DFT results

## cubic InMgLi2 (space group Fm-3m), (110) surface, 7.0 Å thick film
rMS-RPBEl results
density of states within about 0.2 eV of the Fermi energy: 0.444 states/eV per atom